Calculated properties

Within r²SCAN+rVV10, monoclinic NiPd2P4S2(100) surface [P21/c, no. 14] (spin-paired calculation) is found to have a surface energy γ of 0.25 J/m².

Within r²SCAN, the (10-11) face of rhombohedral Zr7NbW intermetallic [R3, no. 146] is found to have a surface energy γ of 1.66 J/m².

orthorhombic Bi14O14(TeO3)4TeSe2(100) surface [Fmm2, no. 42] was studied in r²SCAN+rVV10, where its surface energy γ equals 0.31 J/m².

The (001) surface of CdIn2SnP4 [I-42m] was studied in r²SCAN+rVV10 (remark: may be polar), where its surface energy γ equals 0.97 J/m².

Within r²SCAN, the (0001) surface of BiGaO3 [R3c] is found to have a surface energy γ of 1.04 J/m².

Within r²SCAN, the (100) surface of MgCr2O4 [Fd-3m] (remark: may be polar) is found to have a surface energy γ of 2.02 J/m².

orthorhombic CaGeN2(100) surface [Pna21, no. 33] was studied in r²SCAN, where its surface energy γ equals 1.11 J/m².

tetragonal Ba3Sn2O5S2(210) surface [P4/mmm, no. 123] was studied in r²SCAN+rVV10, where its surface energy γ equals 1.10 J/m².